DFT results

According to r²SCAN, Mg incorporated on the Ti sublattice in rutile titanium dioxide has a Bader charge of the Mg atom (defect charge 0) of 1.76 e and a Bader charge of the Mg atom (defect charge -2) of 1.76 e.
According to r²SCAN, W (Im-3m) (in compression along [110], other stresses relaxed) has a stiffness of the softest long-wavelength acoustic wave (at 10% compressive strain) of 41.5 GPa.